Simulation summary

r²SCAN+rVV10 run on H-terminated Si(001)-(2×1) under +3.0% in-plane strain, neutral C atom on Si's site, 2.51 nm² slab cell finished: bond-averaged d(C–host) for C in the surface atomic layer = 1.99 Å, mean C–host bond length with C one atomic layer below the topmost layer = 2.00 Å, mean length of the C atom's bonds to the host (in the third atomic layer (between the dimer rows)) = 2.06 Å, mean length of the C atom's bonds to the host (in the third atomic layer (under a dimer row)) = 2.00 Å, mean length of the C atom's bonds to the host (in the fourth atomic layer (between the dimer rows)) = 2.05 Å, mean length of the C atom's bonds to the host (in the fourth atomic layer (under a dimer row)) = 2.01 Å
HSE06-D3(BJ)//r²SCAN+rVV10 run on α-cristobalite SiO₂(101) with single silanols (one OH per surface Si) at 4.9 per nm², reaction O-H* + AlMe2(OiPr) → O-AlMe(OiPr)* + CH4 (first ligand exchange), 1.63 nm² slab cell (remark: r2SCAN+rVV10 missed its lab check on barriers) finished: Ea from the adsorbed state = 0.57 eV, transition state energy with respect to the isolated reactants = -1.05 eV, reverse activation energy from the adsorbed products = 2.25 eV
r²SCAN + a Boltzmann size-effect model run on orthorhombic elemental gallium [Cmcm], J ∥ [100] on (011), single crystal, Fuchs-Sondheimer-type diffuse surfaces with p = 0 (remark: not checked against measurements; the lattice has imaginary phonons at 295 K in one or more functionals) finished: electrical resistivity at T = 295 K for a square cross-section interconnect line with 5 nm width = 23.8 μΩ cm, electrical resistivity at T = 295 K for a square cross-section interconnect line with 10 nm width = 18.3 μΩ cm, electrical resistivity at T = 295 K for a square cross-section interconnect line with 20 nm width = 15.3 μΩ cm
rev-vdW-DF2 run on reaction SiCl2* → SiCl* + Cl* on Si-terminated ZrSi2(021) (axes c < a < b) (remark: not checked against measurements) finished: ΔE of reaction with adsorbates at infinite separation = -0.87 eV
LAK on r²SCAN geometries run on In-Ga-Zn oxide (amorphous, 2:1:3 metal atomic ratio), In atom (bonded to 6 O; 3.81 Å from the defect) at interstitial H (charge -1; as H on metal; nearest metals Zn at 1.7 Å, In at 2.0 Å, Zn at 3.0 Å, In at 3.0 Å and Zn at 3.5 Å) (remark: such values missed their lab check, which had only other elements; a learned potential made the glass; usually not the lowest form at this charge) finished: QCC C_Q for In-115 = 216 MHz
r²SCAN+rVV10 run on SiH₄ on the bare In₀.₅Ga₀.₅As(110) surface, molecularly adsorbed at 0.69 per nm² (remark: the alloy is an ordered stand-in) finished: Bader charge on the adsorbate (net, positive for electron loss) = 0.00 e, vacuum level shift ΔE_vac due to adsorption = -0.18 eV
binary-encounter-Bethe (BEB) theory on Hartree-Fock orbitals with an ωB97M-V threshold run on gaseous GeMeI, name: iodo(methyl)germanium (remark: not checked against measurements) finished: total electron-impact ionization cross section at 70 eV = 12.1 Å², total electron-impact ionization cross section at 100 eV = 11.1 Å², total electron-impact ionization cross section at 200 eV = 8.07 Å², total electron-impact ionization cross section at 500 eV = 4.44 Å², total electron-impact ionization cross section at 1000 eV = 2.62 Å²
HSE06 on r²SCAN geometries run on ZnTe [F-43m], extrinsic stacking fault on (111) (remark: not checked against measurements) finished: planar fault energy = 17.3 mJ/m²
DFT-r2SCAN run on polar Pca2₁ phase of HfO₂ with 6.25 cat.% Al and F on 3.12% of anion sites, unstressed, disorder represented by a single Hf₃₀Al₂O₆₂F₂ quasirandom cell (remark: not checked against measurements) finished: mean optical dielectric constant = 4.56
rev-vdW-DF2 run on bare anatase TiO2(101), ordered monolayer of the carboxylic acid C11H5F17O2 (R-COOH → RCOO* + H*, R = 1H,1H,2H,2H-perfluorodecyl, H* on a surface anion), 2.58 molecules per nm², 1 per cell finished: n(gauche) for the tail bonds = 0 per cell, avg. no. of bonds to substrate = 2 per molecule, mean d(O_mol–Ti_surf) = 2.08 Å
ωB97M-V/SMD//B3LYP-D4 run on intermediate in the aqueous cleavage of the Ga-As bond of Ga(OH)2(H2O)-AsH2 (a cluster model of GaAs) by water, 3 further explicit waters, in pure water, hydrolysis; at this point: with the bond whole and no new group other than water on the metal finished: Ga-As Wiberg bond order (bond to the leaving group) = 0.67, IAO partial charge of the central Ga = 1.20 e, IAO partial charge of the leaving arsenic atom = 0.39 e
harmonic transition-state theory on rev-vdW-DF2 run on bond scission of adsorbed CCHCHC(O)CHC that gives CCHC(O)CHCC* and H* on molybdenum (110) (remark: this method missed its lab check on barriers) finished: log10 of the forward rate constant in s⁻¹ at 200 °C = 5.5, log10 of the forward rate constant in s⁻¹ at 300 °C = 6.8, log10 of the forward rate constant in s⁻¹ at 400 °C = 7.8, log10 of the backward rate constant in site⁻¹ s⁻¹ at 300 °C and unit coverages = 4.9
r²SCAN+rVV10 run on TiN(111) capped by 1 ML O in the next-layer N positions, with one in three O bearing H, reaction RuCp2 → C10H9Ru* + H* (by C-H scission; RuCp2 = bis(cyclopentadienyl)ruthenium), lateral cell area: 0.93 nm² finished: bond distance of the new H-O bond in the final state = 0.98 Å, bond distance of the new C-O bond in the final state = 1.36 Å
LDA on r²SCAN+rVV10 geometries run on freestanding Hf₀.₅Zr₀.₅O₂ membrane with (-111) faces and 6 cation layers, derived from the monoclinic P21/c polymorph, Hf and Zr in alternate planes, bare, doped with 1 La for Hf and 1 interstitial H per 44 Å² cell, dopants in the outermost cation layer (remark: not checked against measurements) finished: solution energy relative to hexagonal La₂O₃, H₂O and monoclinic HfO₂ = -2.014 eV per La, doping-induced shift of the dopant-side vacuum level relative to the far-side vacuum level = -1.27 eV
CCSD(T)//ωB97X-D3(BJ) run on gas-phase dissociative electron attachment e⁻ + P(vinyl)2 → P(vinyl) + C2H3⁻ (remark: not checked against measurements) finished: thermochemical threshold at 0 K = 2.45 eV
DFT-r2SCAN run on Ca/Zr co-substituted wurtzite AlN with cation-site fractions of 4.17% Ca and 4.17% Zr, fully relaxed, one Al₄₄Ca₂Zr₂N₄₈ SQS, lowest unconstrained polarization switching pathway found for 48 f.u. (remark: not checked against measurements) finished: energy barrier for polarization reversal = 77.8 meV per formula unit
PBE0-D3(BJ) run on gaseous InCl2(SH) finished: permanent dipole moment = 1.69 D, ε_HOMO = -8.30 eV, calculated ΔE_HOMO-LUMO = 5.78 eV, zero-point vibrational correction = 30.0 kJ/mol, entropy at 298 K and standard pressure = 361 J/(mol K), calculated harmonic wavenumber of the strongest IR absorption band = 386 cm⁻¹
RPBE ΔSCF on r²SCAN+rVV10 geometries run on clean Ru(0001) surface, C atom (in C11H13Hf; bonded to 3 H and Hf, and to 3 Ru of the surface) of reacted HfCp2Me2 (split into C11H13Hf (on Ru) and CH3 (on Ru)), adsorbed at a surface density of 0.99 × 10¹⁴ per cm² (remark: not checked against measurements; other products may be lower) finished: core-level C 1s binding-energy shift (relative to C bonded to 3 H and Hf in gaseous HfCp2Me2, after adding the adsorbate-free surface's work function) = 1.38 eV
scalar-relativistic LDA run on isolated neutral Ti–Ge atom pair, lowest-lying state found, measured from the free-atom dissociation limit (remark: not checked against measurements) finished: interaction energy at a separation of 1.2 Å = 38.50 eV, interaction energy at a separation of 1.3 Å = 23.67 eV, interaction energy at a separation of 1.4 Å = 14.21 eV, interaction energy at a separation of 1.5 Å = 8.022 eV, interaction energy at a separation of 1.6 Å = 3.759 eV, interaction energy at a separation of 1.8 Å = -0.874 eV
transition-state theory on PBE0-D3(BJ) on r²SCAN+rVV10 geometries run on hydrogen-containing amorphous carbon (36 at.% H, cell formula C₉₆H₅₄), one H2O molecule (remark: not checked against measurements; the glass is a bond-switching model; may hold only below about 10^3 Pa; for the intact gas, which may also react with the glass; uncertain by an order of magnitude or more; a real film may be far more permeable) finished: base-10 logarithm of the dilute-gas permeability P in mol/(m s Pa) at 25 °C, median across 5 cells = -33.0
PBE0-D3(BJ)/SMD//B3LYP-D4 run on the aqueous cleavage of the Si-O bond of Si(OH)3-OB(OH)3⁻ (a cluster model of borosilicate glass) by water (helped by H3PO4), 3 further explicit waters, etchant at 1 mol/L, associative path (remark: this method missed its lab check) finished: free energy of activation ΔG_act (25 °C, max. rise from reactants or any prior minimum) = 78.3 kJ/mol, log10 of the Eyring rate constant per bond (s⁻¹) at 25 °C and 1 M etchant = -0.9
one-shot HSE06 on r²SCAN+rVV10 orbitals and geometries run on unsupported 8-cation-layer Hf₀.₅Zr₀.₅O₂ (112) slab cleaved from the tetragonal P42/nmc phase, indexing cell: 3.6 × 3.6 × 5.2 Å, cation order: alternating Hf/Zr planes, biaxial strain: +3%, adsorbates: none (remark: not checked against measurements; it may have no barrier to the lower form; only metastable; the k-mesh can miss a band edge) finished: E_vac − E_CBM(bulk) averaged over both faces = 1.90 eV
DFT-PBEsol run on Be-doped rock-salt MgO (5 Be replacing Mg in 16 formula units), lowest-energy config. found, stress = 0, SG P1, pseudocubic a ≤ b ≤ c (remark: the same calculation in PBEsol on the r2SCAN+rVV10 structure missed its lab check; the rock-salt cell is probably only metastable) finished: optical relative permittivity parallel to a = 3.18, optical dielectric constant along the b axis = 3.18, cc component of the high-frequency dielectric tensor ε∞ = 3.17
HISS run on c-diindium trioxide, missing In atom, In site with 6 O ligands, mean bond length 2.18 Å, net spin moment 1 μB when the charge is -2 and 0 μB when it is -3, metastable geometry at charge -2 (remark: one charge is never the lowest (negative U); this method missed its lab check) finished: (-2/-3) triple acceptor level above the valence band = 2.27 eV, (-2/-3) triple acceptor level below the conduction band = 1.28 eV